First-principles data

crystal & case & functional & remark & ΔE_ads per HF vs. the bare slab (exothermic if negative) [eV] \\
\hline
freestanding (112)-oriented tetragonal ZrO₂ (P42/nmc) thin film with a thickness of 8 cation layers & hkl in the 3.6 × 3.6 × 5.2 Å cell setting, 3 HF/37 Å² adsorbed on each face & LDA on r2SCAN+rVV10 geometries & not checked against measurements; the bare film is only metastable; it may have no barrier to the lower form; only metastable & -2.284 \\